amorphous SiO2 with 4.1 OH per nm², reaction [C4H12NSi]* + Ru(C6H6)(chd) → [C4H12NSi]Ru(C6H6)* + chd (Ru(C6H6)(chd) = (benzene)(1,3-cyclohexadiene)ruthenium) at a full inhibitor layer of bis(dimethylamino)dimethylsilane (bound by SiMe2(NMe2)2 + H* → SiC4H12N* + C2H7N; 2.1 per nm²), 1.45 nm² cell, gas at 10 Pa; transition-state theory on optB88-vdW//r2SCAN+rVV10 (remark: not checked against measurements; from a constrained structure, not a true saddle; one patch of a glass that a learned potential made; the slab has a lower form; the true top may be higher; with estimated vibrations); log10[k(250 °C)/s⁻¹] for the adsorbed precursor state reacting: -18.0